DFT results

[r²SCAN] sodium silver telluride NaAg2Te2 (P-3m1, No. 164), neutral vacancy on the Na sublattice, Na-rich conditions: formation energy = 2.35 eV